Computed values

[HSE06@PBE] HfSn3S8, two-dimensional structure, biaxially strained in plane by +2%: valence band maximum below the vacuum level = 7.44 eV
[GGA-PBE] FeAu2SiS4, two-dimensional structure: valence band maximum below the vacuum level = 4.96 eV
[r²SCAN] Co2Cl3Br3, two-dimensional structure (remark: doubtful): valence band maximum below the vacuum level = 7.21 eV
[rSCAN] Mo2Te3S, two-dimensional structure (remark: doubtful): valence band maximum below the vacuum level = 4.88 eV
[GGA-PBE] SnPbF8, two-dimensional structure: valence band maximum below the vacuum level = 10.34 eV
[HSE] GeBi2SeTe3, two-dimensional structure (remark: doubtful): valence band maximum below the vacuum level = 5.03 eV
[AM05] MoSeTe, sheet, +1.5% biaxial strain in its plane (remark: doubtful): valence band maximum below the vacuum level = 4.92 eV
[r²SCAN] Sn2BiNbO6, two-dimensional structure, biaxially strained in plane by +1.6%: valence band maximum below the vacuum level = 5.79 eV
[HSEsol] SnSSe, sheet (remark: doubtful): valence band maximum below the vacuum level = 6.07 eV
[HSEsol] SnBrI, sheet, on the lattice of PbBrI (remark: doubtful): valence band maximum below the vacuum level = 6.64 eV
[GGA-PBE] CaZnCl4, two-dimensional structure, biaxially strained in plane by +3%: valence band maximum below the vacuum level = 7.82 eV
[HSE06@PBE] Ge2SSe, two-dimensional structure, biaxially strained in plane by -2.4%: valence band maximum below the vacuum level = 4.52 eV
[DFT-LDA] SnGeBi4S8, two-dimensional structure: valence band maximum below the vacuum level = 5.94 eV
[GGA-PBE] indium(II) selenide (InSe), two-dimensional structure, biaxially strained in plane by +1%: valence band maximum below the vacuum level = 5.89 eV
[HSE06@PBE] Al6TeS2Se3, two-dimensional structure (remark: doubtful): valence band maximum below the vacuum level = 6.25 eV
[GGA-PBE] Bi2Se2Te, sheet, -2% biaxial strain in its plane: valence band maximum below the vacuum level = 5.84 eV
[GGA-PBEsol] CdPb5O6, two-dimensional structure: valence band maximum below the vacuum level = 4.58 eV
[GGA-PBE] tin(II) selenide (SnSe), two-dimensional structure, biaxially strained in plane by +3%: valence band maximum below the vacuum level = 4.93 eV
[HSE06@PBE] molybdenum(III) chloride (MoCl3), two-dimensional structure (remark: not the ground state): valence band maximum below the vacuum level = 5.83 eV
[HSE06+D3(BJ)] gallium(II) telluride (GaTe), two-dimensional structure: valence band maximum below the vacuum level = 5.70 eV
[HSE] manganese diiodide (MnI2), two-dimensional structure, lattice parameters set to CrI2 values: valence band maximum below the vacuum level = 6.28 eV
[HSE06@PBE] gallium(II) selenide (GaSe), two-dimensional structure: valence band maximum below the vacuum level = 6.28 eV
[GGA-PBEsol] Sc2SeTe2, two-dimensional structure, uniaxially strained in-plane by +1%, normal to a shortest lattice vector: valence band maximum below the vacuum level = 5.36 eV
[RPBE] chromium(III) iodide (CrI3), two-dimensional structure: valence band maximum below the vacuum level = 5.64 eV